DFT results

We ran DFT-PBEsol on the (11-20) face of Nb₂VWC₃ (space group R3m) (7.7 Å film) and found that its electronic density of states near the Fermi level (within about 0.2 eV) is 0.570 states/eV per atom.